HfIrCoIn (110) surface (space group F-43m, No. 216), film 4.5 angstroms in thickness by LDA -> magnetization M 0.00 μ_B/atom
Co2Pd3 (space group R-3m, No. 166) by N12 -> magnetization M 0.85 μ_B/atom